At the PBEsol level, BaB2GeO6 (R-3) (-1.5% uniaxial strain along [0001]) shows a lowest zone-center optical phonon frequency (negative if imaginary) of 103.2 cm-1, an orientationally averaged electronic relative permittivity ε_r,∞ of 3.364, an orientationally averaged refractive index in the long-wavelength limit of 1.834 and an optical birefringence (extraordinary minus ordinary) of -0.119.